First-principles data

According to WC, a (11-20)-oriented ordered Ca0.5Ba0.5S surface [#166] (4.2 Å film) has an E_vac − E_CBM of 1.63 eV.

According to optB88-vdW, a sheet of Hf2SSe3 [C2/m] (1 layer) has an E_vac − E_CBM of 5.25 eV.

At the GGA-PBE level, the (010) surface of TiSnO4 [Cmmm] (10.0 Å film) shows an E_vac − E_CBM of 5.46 eV.

At the PBE+D3(BJ) level, a (10-10)-oriented wurtzite ZnSe surface [#186] (6.9 Å film) shows an E_vac − E_CBM of 3.64 eV. Experimentally, ZnSe (F-43m) has an electron affinity of 4.09 eV (300 K).